Computed values

1. FeAs$_{4}$ [C2/m, #12], (001) surface, 9.3 Å thick film: rev-vdW-DF2 WF 5.0 eV
2. AgCu3Zn4 [P4/mmm], neutral Ag-on-Cu antisite (site 2 of 3), 32-atom cell, from the pure elements: r2SCAN meta-GGA E$_{form}$ 0.1 eV
3. Hf2ZrTi2S10 [C2/m], sheet, 2 layers: SOGGA ionization potential (IP) 6.1 eV
4. Pd$_{3}$Te [I-4, #82]: r2SCAN+SOC volume per atom 17 A^3/atom
5. BaFe2H6 [P6/mmm], (10-11) surface, 9.2 Å film: r2SCAN meta-GGA specific surface energy 0.7 J m⁻²
6. MgCuP [P-62m, #189], (10-10) surface, 16.3 Å thick film: DFT (PBEsol) WF 3.2 eV
7. ZrS2Br2, Cl substituting for Br in a sheet, 25% Cl: HISS computed largest eigenvalue gap in the neighborhood of the Fermi level 2.925 eV, computed highest occupied to lowest unoccupied eigenvalue gap 2.925 eV
8. ordered In$_{0.6}$Ga$_{0.4}$Sb [I-4m2, #119], (100) surface, 9.0 Å thick film: DFT-LDA computed minimum direct energy gap 0.425 eV
9. Ti$_{4}$VC$_{2}$N$_{3}$ [R3m, #160], Ti-site Pb ($\mathrm{Pb_{Ti}}$) (site 1 of 4), on 1 of 16 sublattice sites: HSE06 hybrid DFT electronic DOS in a window of about ±0.4 eV centered on the Fermi energy 0.276 states/eV per atom
10. CaNi$_{4}$O$_{8}$ [R-3m, #166]: PBEsol+DMFT max. long-lived d moment (PM state) 1.732 Bohr magnetons, largest instantaneous d-electron local moment 1.811 Bohr magnetons
11. 1T-zirconium ditelluride: r2SCAN+rVV10 unit cell dimension a 3.980 angstrom, unit cell dimension c 6.736 angstrom; vs experiment: a = 3.95 Å (CdI2 type)
12. MoMnFeGa [F-43m, #216], (110) surface, 6.1 Å thick film: r2SCAN meta-GGA (remark: doubtful: the reference from which the result counts may be unsound) specific surface energy 1.6 J m⁻²
13. cubic inverse perovskite Ca$_{3}$GeO, Ge-site Cl (ClGe), on 1 of 8 sublattice sites: CAM-B3LYP largest local spin magnetic moment μ$_{spin}$ 0.055 Bohr magnetons
14. Zn$_{3}$Mo$_{2}$O$_{9}$ [P2$_{1}$/m, #11], Zn-site Ti (TiZn) (site 2 of 3), on 1 of 6 sublattice sites: DFT (PBEsol) M$_{tot}$ per cell 2 Bohr magnetons, largest local spin magnetic moment μ$_{spin}$ 0.573 Bohr magnetons
15. ordered GaP$_{0.375}$As$_{0.625}$ [P2, #3], neutral As self-interstitial ($\mathrm{As_{i}}$), supercell of 32 atoms: r2SCAN meta-GGA M$_{tot}$ per cell 1 Bohr magnetons, largest local spin magnetic moment μ$_{spin}$ 0.169 Bohr magnetons
16. Y$_{2}$CuAl$_{3}$ [Cm, #8]: DFT (PBEsol) volume per atom 20 A^3/atom
17. RbTiSe$_{2}$, slab model of the (001) surface, thickness: approx. 8 Å, indexing: ordered cell, substitution: S for outermost Se: r2SCAN meta-GGA electron affinity (EA) 3.7 eV
18. BaSi2 [P4332], Pd substituting for Si, 1 in 16: r2SCAN meta-GGA unit cell dimension a 6.736 angstrom, avg. dopant–NN distance (3 neighbors) 2.439 angstrom, volumetric strain based on volume per atom -0.226 %
19. γ-tungsten trioxide, W-site Mg (MgW) (site 1 of 2), on 1 of 8 sublattice sites: DFT (PBEsol) unit cell dimension a 7.660 angstrom, lattice constant b 7.673 angstrom, unit cell dimension c 10.85 angstrom, avg. dopant–NN distance (6 neighbors) 2.008 angstrom, volumetric strain based on volume per atom 2.874 %
20. Pd$_{6}$Ag$_{2}$B [Fm-3m, #225], (111) surface, 13.9 Å thick film: HSE06 hybrid DFT WF 4.7 eV
21. AsTe$_{2}$ [C2/m, #12]: HSE06 hybrid DFT computed highest occupied to lowest unoccupied eigenvalue gap 0.000 eV
22. K3Na2I5 [Immm], (010) surface, 13.7 Å film: r2SCAN+D3(BJ)-ATM computed bandgap 4.6 eV
23. calcium scandate [Cmcm, #63], Ca-site Na (NaCa), on 1 of 6 sublattice sites: AM05 (remark: doubtful: it includes the strain energy of another functional's geometry) energy of substitution 4.6 eV
24. Pt$_{2}$Au$_{2}$Cu$_{3}$ [P-1, #2], Au-site Zn (ZnAu), on 1 of 8 sublattice sites: DFT-LDA electronic DOS in a window of about ±0.4 eV centered on the Fermi energy 0.419 states/eV per atom
25. V$_{2}$S [P4/nmm, #129]: rVV10 electronic DOS in a window of about ±0.2 eV centered on the Fermi energy 0.832 states/eV per atom
26. MgCu$_{2}$SiSe$_{4}$ [Pmn2$_{1}$, #31], Si-site W (WSi), on 1 of 4 sublattice sites: PET-OMat-S (machine-learned potential) energy of substitution 2.3 eV
27. Hf5Ge3 [P63/mcm], Sc substituting for Hf (8-fold site), 1 in 20: r2SCAN meta-GGA electronic DOS in a window of about ±0.4 eV centered on the Fermi energy 0.466 states/eV per atom
28. high-temperature barium metasilicate, (001) surface, 12.4 Å thick film: PET-MAD-S 1.6 (machine-learned potential) specific surface energy 0.5 J m⁻²
29. PtPd$_{2}$Cu [Cmcm, #63], (010) surface, 7.7 Å thick film: HSE12s WF 5.2 eV
30. PdNiGe [P4/nmm, #129]: HSE03 electronic DOS in a window of about ±0.4 eV centered on the Fermi energy 0.157 states/eV per atom
31. ordered K$_{0.5}$Na$_{0.5}$TaS$_{3}$ [Cm, #8]: HSE06 hybrid DFT computed bandgap 0.7 eV
32. Lu$_{5}$ScSe$_{4}$S$_{4}$ [P1, #1]: DFT (PBEsol) computed bandgap 0.0 eV